Q: What does r2SCAN+rVV10 give for a free-standing (0001) film of 2 cation layers cut from wurtzite (P63mc) AlN (bare, faces named by its polarization as cut) (remark: not checked against measurements; the film left that phase as it relaxed, and what it became depends on the search)?
A: The average bond length d_avg of N coordinated to 4 metal atoms at the surface with negative polarization charge is 1.88 Å and the avg. N Bader charge (bound to 4 cations, negative polar face) is -2.41 e.

Task: estimate the DFT-PBEsol result for the band of the bend of SiH bonded to Ge and two Si (2 modes per cell) at the reacting site before the step Si2H6(g) → Si2H5* + H* (at two bonded surface atoms (bare Ge and bare Ge)) on otherwise H-passivated (110) surface of Si (1.3 nm² per periodic cell) (remark: not checked against measurements).
Answer: per-cell infrared absorption intensity for light polarized normal to the surface 0.9 km/mol

Task: estimate the DFT (r2SCAN) result for one impact of a neutral 25 eV H atom on clean (0001)-oriented ruthenium surface (incidence: normal, aim offset: 0.1 Å from the highest Ru, impact parameters: 0.10 Å (Ru, top) and 1.48 Å (Ru, 2.0 Å below top), slab: 0 K, frame: max. force on projectile) (remark: not checked against measurements; the pseudopotentials make the closest collision's repulsion too high; one trajectory, not a mean; leaves out the loss to the electrons, which may be larger).
Answer: P.E. w.r.t. the resting slab and a non-interacting projectile 24.67 eV

Q: What does RPBE//rev-vdW-DF2 give for AlCp adsorbed on Al/Rh-terminated RhAl(110) (remark: the same calculation in rev-vdW-DF2 missed its lab check)?
A: The formation energy (against AlCp(g)) is -2.41 eV and the E_f [reference phases: Al(s), CH4(g), H2(g)] is 4.81 eV.

Task: estimate the ωB97M(2)//PBE0-D3(BJ) result for the gas-phase reaction Al(nBu)Cl2 → AlHCl2 + C4H8 (C4H8: 1-butene) (remark: not checked against measurements).
Answer: heat of reaction at 298 K (ΔH, negative if exothermic) 127.7 kJ/mol

Task: estimate the PBEsol + Landauer transport result for the Σ5 (210)[001] symmetric tilt grain boundary in fluorite CoSi2 (remark: the same calculation in r2SCAN missed its lab check on pure metals' clean boundaries; a lower structure may exist; its magnetic state is unsure).
Answer: specific resistance, ↑ spin channel only 9.41 fΩ m² and spin-down specific resistance 10.1 fΩ m²

Q: What does r2SCAN+rVV10 give for the reaction MoCl5 → MoCl4* + Cl* at a full inhibitor layer of butanethiol (bound by BuSH → C4H9S* + H*; 0.7 per nm²) on dehydrated amorphous SiO2 with 1.4 free OH groups per nm² and strained, exposed Si atoms (in-plane cell area 1.45 nm²) (remark: one patch of a glass that a learned potential made; the slab has a lower form)?
A: The transition-state Bader charge of the reacting Si atom is 3.25 e, the transition-state Bader charge of the reacting O atom is -1.50 e, the transition-state Bader charge of the reacting Mo atom is 2.13 e and the transition-state Bader charge of the reacting Cl atom is -0.63 e.

Q: What does RPBE//rev-vdW-DF2 give for β-silicon triboride (remark: not checked against measurements)?
A: The Gibbs free energy of formation at 200 °C (harmonic approximation) is -0.041 eV per atom, the Gibbs free energy of formation at 300 °C (harmonic approximation) is -0.041 eV per atom and the Gibbs free energy of formation at 400 °C (harmonic approximation) is -0.041 eV per atom.

Task: estimate the RPBE result for MeNH2 adsorbed on Ir(111), with a quarter layer of O in fcc hollows (2×2) (coverage 0.98 per nm², intact) (remark: not checked against measurements).
Answer: binding energy to the surface (negative if bound) -0.91 eV

Q: What does r2SCAN+rVV10 give for wurtzite GaN alloyed with Zn and Zr at 12.5% and 12.5% of the cation sites, respectively (stress-free, Ga36Zn6Zr6N48 SQS supercell, one configuration)?
A: The average Born effective charge of Ga perpendicular to the c axis is 2.70 e, the mean Z*_zz of Ga (z ∥ c) is 2.82 e, the average Born effective charge of Zr perpendicular to the c axis is 3.85 e, the mean Z*_zz of Zr (z ∥ c) is 4.40 e, the average Born effective charge of Zn perpendicular to the c axis is 1.92 e and the mean Z*_zz of Zn (z ∥ c) is 2.04 e.

Task: estimate the DFT (r2SCAN) result for a Ga atom (bonded to 4 O; 3.73 Å from the defect) at an O vacancy (charge +2; the missing O was bonded to 3 Ga; nearest metals Ga at 1.7 Å, Ga at 2.1 Å, Ga at 2.2 Å, Ga at 2.4 Å and Ga at 3.2 Å) in In-Ga-O in the amorphous phase (In:Ga at. ratio 1:5) (remark: not checked against measurements; a learned potential made the glass; without the cell's charged background, about 0.2 eV higher per unit of positive charge; with the core hole its sign may differ).
Answer: initial-state Ga 1s binding energy relative to the average for gallium in the defect-free film -0.11 eV and Ga 1s binding energy shift in the initial-state approximation, relative to the same atom without the defect 0.10 eV

Q: What does LAK on r2SCAN geometries give for a Ga atom (bonded to 4 O at 1.82 to 1.86 Å) (the lower in coupling of 2 such) in amorphous In-Ga-Zn oxide (In:Ga:Zn = 1:3:2) (defect-free, quenched sample 2) (remark: such values missed their lab check; a learned potential made the glass)?
A: The C_Q(⁷¹Ga) is -13.3 MHz.

Q: What does binary-encounter-Bethe (BEB) theory on Hartree-Fock orbitals with an ωB97M-V threshold give for gaseous NiCl2 (name: nickel dichloride) (remark: not checked against measurements; Hartree-Fock's electronic state may differ from DFT's)?
A: The total cross section for ionization by electron impact at 12 eV is 0.0481 Å², the total cross section for ionization by electron impact at 15 eV is 1.07 Å², the total cross section for ionization by electron impact at 20 eV is 3.20 Å², the total cross section for ionization by electron impact at 30 eV is 5.96 Å², the total cross section for ionization by electron impact at 50 eV is 8.28 Å² and the total cross section for ionization by electron impact at 70 eV is 8.78 Å².

Task: estimate the LAK on r2SCAN geometries result for a Zn atom (bonded to 4 O at 1.89 to 2.15 Å) in amorphous InGaZnO4 (cooled at 3 K/ps) (defect-free, quenched sample 2) (remark: such values missed their lab check; a learned potential made the glass).
Answer: ⁶⁷Zn quadrupole coupling constant (C_Q) -31.9 MHz

Q: What does r2SCAN-D4//ωB97X-D3(BJ) give for the gas-phase dissociative electron attachment e⁻ + Si(OH)2(OMe)2 → Si(OH)2(OMe) + OCH3⁻ (remark: not checked against measurements)?
A: The reaction threshold energy from thermochemistry at 0 K is 3.56 eV.

Q: What does r2SCAN + transition-state theory with a kT/h prefactor give for a regular Al-O bond near the interface of Al2O3 on As-terminated In0.5Ga0.5As(001) (1.0 Å into the amorphous Al2O3 from interface 1, the upper As-terminated (001) face of In0.5Ga0.5As against Al2O3, total charge 0, reaction: Al-O + H2O → Al-OH + H-O) (remark: one path at one site in one model; the bonds that change differ from those named; not checked against measurements)?
A: The log10 of the backward rate constant in s⁻¹, including ZPE correction, at 125 °C is -20.0 and the log10 of the backward rate constant in s⁻¹, including ZPE correction, at 400 °C is -6.3.